ZrHf2TiSe8 (C222, no. 21) by DFT (PBEsol) => DOS within ~0.4 eV of E_F 0.230 states/eV per atom
PbSiGe2 (P3m1, no. 156), biaxially strained by -0.8% in the (0001) plane by DFT (PBE) => DOS within ~0.4 eV of E_F 0.190 states/eV per atom, E(ε) − E(0) 1.111 meV/atom, average in-plane stress (tensile positive) -0.776 GPa